crystal; space group; system; theory; result
C4H11NO2S; Pmn21; +1.12% shear strain between [100] and [001]; r2SCAN+D3(BJ)-ATM; CBM effective mass 0.99 m_0
In2B2N3P; R3m; -; r2SCAN+rVV10; calculated VBM–CBM gap 0.00 eV
Cd2Be3S3Se2; Imm2; -; DFT-PBEsol; average volume per atom 19.1 Å^3/atom
Ni2AgIr4; Imm2; -; DFT-PBEsol; electronic DOS in a window of about ±0.2 eV centered on the Fermi energy 1.172 states/eV per atom
CaPdSn6; P4/mmm; -; PET-OMAD-S (machine-learned potential); average volume per atom 27.1 Å^3/atom
CaBeNH; P3m1; -; RPA@r2SCAN; formation enthalpy -0.69 eV per atom
pyrite-type GeN2; Pa-3; -2% uniaxial strain along [111]; r2SCANh; "calculated direct gap Eg,dir 4.525 eV; median optical transition energy 10.05 eV"
In3Ga4Sb3As4; R3m; at 3 GPa; DFT-r2SCAN; (V − V0)/V0 -4.689 %